DFT results

Compound	Symmetry	Case	Theory	Remark	Result
GaAl3P4	P-43m	Fe on Ga's site, an ordered alloy, with the pure elements as reservoirs	r2SCAN with HSE06 band edges	not checked against measurements	defect formation energy E^f for a mid-gap Fermi level 1.65 eV; most stable charge state with the Fermi level at midgap 0.00 e
ordered Hf0.5Zr0.5O2	No. 65	platinum substituting for hafnium (Pt_Hf), with the pure elements as reservoirs	r2SCAN with HSE06 band edges	not checked against measurements	defect formation energy E^f for a mid-gap Fermi level 9.89 eV; most stable charge state with the Fermi level at midgap 0.00 e
ordered In0.25Al0.75P	No. 215	carbon substituting for aluminum (C_Al), an ordered alloy, with the pure elements as reservoirs	HSE06	not checked against measurements	defect formation energy E^f for a mid-gap Fermi level 5.38 eV; most stable charge state with the Fermi level at midgap 1 e; formation energy (charge +1, Fermi level at VBM) 4.17 eV; formation energy (charge 0, Fermi level at VBM) 5.77 eV; formation energy (charge -1, Fermi level at VBM) 7.54 eV
wurtzite CdSe	-	iridium substituting for cadmium (Ir_Cd), with the pure elements as reservoirs	HSE06	a hybrid suits this metal reservoir poorly; not checked against measurements	defect formation energy E^f for a mid-gap Fermi level 3.15 eV; most stable charge state with the Fermi level at midgap 0.00 e; formation energy (charge +2, Fermi level at VBM) 2.29 eV; formation energy (charge +1, Fermi level at VBM) 2.48 eV; formation energy (charge 0, Fermi level at VBM) 3.15 eV
polar orthorhombic HfO2	No. 29	cobalt substituting for hafnium (Co_Hf), with the pure elements as reservoirs	rev-vdW-DF2 with HSE06 band edges	not checked against measurements	defect formation energy E^f for a mid-gap Fermi level 8.20 eV; most stable charge state with the Fermi level at midgap -2 e
Zn2SnO4	P4122	Si on Sn's site, with the pure elements as reservoirs	r2SCAN with HSE06 band edges	not checked against measurements	defect formation energy E^f for a mid-gap Fermi level -2.52 eV; most stable charge state with the Fermi level at midgap 0.00 e
ordered AlSb0.75As0.25	No. 215	tin substituting for antimony (Sn_Sb), an ordered alloy, with the pure elements as reservoirs	HSE06	not checked against measurements	defect formation energy E^f for a mid-gap Fermi level 1.29 eV; most stable charge state with the Fermi level at midgap -1 e; formation energy (charge +1, Fermi level at VBM) 1.63 eV; formation energy (charge -1, Fermi level at VBM) 2.00 eV
ferroelectric LiTaO3	No. 161	silver substituting for tantalum (Ag_Ta), with the pure elements as reservoirs	rev-vdW-DF2 with HSE06 band edges	not checked against measurements	defect formation energy E^f for a mid-gap Fermi level 11.64 eV; most stable charge state with the Fermi level at midgap -2 e
ordered Mg0.5Zn0.5Se	No. 115	beryllium substituting for magnesium (Be_Mg), an ordered alloy, with the pure elements as reservoirs	rev-vdW-DF2 with HSE06 band edges	not checked against measurements	defect formation energy E^f for a mid-gap Fermi level 0.94 eV; most stable charge state with the Fermi level at midgap 0.00 e
MgZnO2	Pmc21	Pd on Mg's site, an ordered alloy, with the pure elements as reservoirs	rev-vdW-DF2 with HSE06 band edges	not checked against measurements	defect formation energy E^f for a mid-gap Fermi level 6.93 eV; most stable charge state with the Fermi level at midgap 1 e
Ge4Se3S	P-1	N on S's site, an ordered alloy, with the pure elements as reservoirs	rev-vdW-DF2 with HSE06 band edges	not checked against measurements	defect formation energy E^f for a mid-gap Fermi level 1.60 eV; most stable charge state with the Fermi level at midgap -1 e
ferroelectric LiNbO3	No. 161	platinum substituting for lithium (Pt_Li), with the pure elements as reservoirs	r2SCAN with HSE06 band edges	not checked against measurements	defect formation energy E^f for a mid-gap Fermi level 3.71 eV; most stable charge state with the Fermi level at midgap 3 e
ordered PbZr0.5Ti0.5O3	No. 160	iron substituting for zirconium (Fe_Zr), with the pure elements as reservoirs	r2SCAN with HSE06 band edges	not checked against measurements	defect formation energy E^f for a mid-gap Fermi level 6.12 eV; most stable charge state with the Fermi level at midgap -1 e
BiSbTe3	P2/m	Er on Sb's site, an ordered alloy, with the pure elements as reservoirs	r2SCAN+rVV10 with HSE06 band edges	an unsure finite-size correction; the guest's 4f shell is frozen; not checked against measurements	defect formation energy E^f for a mid-gap Fermi level -3.51 eV; most stable charge state with the Fermi level at midgap 0.00 e